* Co2Ir in Cm, dilute Al solute: r2SCAN solution enthalpy ΔH_sol of aluminum -1.21 eV, ΔH_sol(Al) at saturation 0.86 eV, relaxation volume of the Al solute 2.0 Å^3
* Sc3Si5 in P-62m, dilute Al impurity: r2SCAN solution enthalpy ΔH_sol of aluminum -0.12 eV, ΔH_sol(Al) at saturation 0.10 eV, relaxation volume of the Al solute 3.9 Å^3
* GaRu4Zr3 in P4/mmm, dilute Al impurity: r2SCAN solution enthalpy ΔH_sol of aluminum -1.63 eV, ΔH_sol(Al) at saturation -0.09 eV, relaxation volume of the Al solute -8.4 Å^3